First-principles data

MnLiK2H6 (space group P-3m1, No. 164) was studied in HSE06, where its calculated band gap equals 2.80 eV. Xe (space group Fm-3m, No. 225) was studied in GAM, where its me* equals 0.45 m₀. AuMgSrSi2 (space group I-4m2, No. 119) was studied in r2SCAN+rVV10, where its heat of formation equals -0.53 eV/atom. VNa2S2F (space group C2/m, No. 12) (at a pressure of 4 GPa) was studied in r2SCAN, where its density of states N(E) averaged over approximately EF ± 0.4 eV equals 0.310 states/eV per atom and its largest local magnetic moment (spin contribution) equals 1.599 Bohr magnetons.